r2SCAN+rVV10 run on Ag₂ZnHfTe₄ in #111 finished: ρ = 6.40 g/cc, formation energy ΔE_cp relative to the most competing phases = 49 meV/atom, cohesive energy (E_coh) = 3.57 eV/atom
DFT-PBE run on NpHg in #123 finished: ρ = 15.23 g/cc, cohesive energy (E_coh) = 2.48 eV/atom, density of states at the Fermi level = 1.91 per eV per atom
DFT-r2SCAN run on NiOsO₄ in #63 finished: ρ = 6.96 g/cc, cohesive energy (E_coh) = 5.01 eV/atom
r2SCAN+D4 run on HfTaTeI₇ in #2 finished: ρ = 5.78 g/cc, formation energy ΔE_cp relative to the most competing phases = 43 meV/atom
DFT-r2SCAN run on Li₂Al₄O₇ in #12 finished: ρ = 3.64 g/cc, formation energy ΔE_cp relative to the most competing phases = 92 meV/atom, cohesive energy (E_coh) = 5.90 eV/atom
DFT-r2SCAN run on CaNpNi₈B₂ in #191 finished: ρ = 8.79 g/cc, formation energy ΔE_cp relative to the most competing phases = -25 meV/atom, cohesive energy (E_coh) = 5.02 eV/atom, density of states at the Fermi level = 0.42 per eV per atom
r2SCAN+rVV10 run on Cs₂Mn₄SnSb₂ in #139 finished: ρ = 5.38 g/cc, formation energy ΔE_cp relative to the most competing phases = 59 meV/atom, cohesive energy (E_coh) = 3.04 eV/atom
r2SCAN+U+rVV10 run on Tl₈Co₃Cl₁₄ in #46 finished: ρ = 5.32 g/cc, formation energy ΔE_cp relative to the most competing phases = 18 meV/atom
r2SCAN+rVV10 run on CuCdO₂Br in #63 finished: ρ = 5.98 g/cc, formation energy ΔE_cp relative to the most competing phases = 101 meV/atom, cohesive energy (E_coh) = 3.39 eV/atom
r2SCAN+rVV10 run on NaMg₂PBr₂ in #164 finished: ρ = 3.23 g/cc, formation energy ΔE_cp relative to the most competing phases = 56 meV/atom, cohesive energy (E_coh) = 3.19 eV/atom
DFT-PBE run on I in Fm-3m finished: ρ = 6.03 g/cc, formation energy ΔE_cp relative to the most competing phases = 479 meV/atom, cohesive energy (E_coh) = 0.83 eV/atom, density of states at the Fermi level = 1.59 per eV per atom; vs experiment: I (Cmce): cohesive energy = 1.107 eV per atom (atomization enthalpy at 298 K); I2 (Cmce): density = 4.94 g/cm³ (293 K, given as specific gravity)
DFT-r2SCAN run on KF in Pm-3m finished: ρ = 3.00 g/cc, formation energy ΔE_cp relative to the most competing phases = 57 meV/atom, cohesive energy (E_coh) = 3.74 eV/atom; vs experiment: KF (Fm-3m): cohesive energy = 174 kcal/mol (total bonding energy per mole of formula units); KF (carobbiite, Fm-3m): density = 2.524 g/cm³ (calculated from X-ray cell)
DFT-r2SCAN run on hexagonal vanadium disilicide finished: ρ = 4.75 g/cc, formation energy ΔE_cp relative to the most competing phases = -115 meV/atom, cohesive energy (E_coh) = 5.13 eV/atom, density of states at the Fermi level = 0.52 per eV per atom; vs experiment: density = 4.71 g/cm³ (CrSi2 type, X-ray)
r2SCAN+U run on RbCoVO4 in P63 finished: ρ = 3.55 g/cc, formation energy ΔE_cp relative to the most competing phases = -4 meV/atom
r2SCAN+U run on Bi2CoFeO6 in P21/c finished: ρ = 8.76 g/cc
DFT-PBE run on LaPtIn₂ in #63 finished: ρ = 9.67 g/cc, formation energy ΔE_cp relative to the most competing phases = 13 meV/atom, cohesive energy (E_coh) = 4.36 eV/atom, density of states at the Fermi level = 0.77 per eV per atom